Crystal & Symmetry & System & Functional & Remark & Work function Φ [eV] \\
\hline
rhombohedral AlFe$_{4}$VSi$_{2}$(11$\bar{2}$0) & R$\bar{3}$m, No. 166 & film thickness 7.8 Å & DFT (r2SCAN) & doubtful & 4.8 \\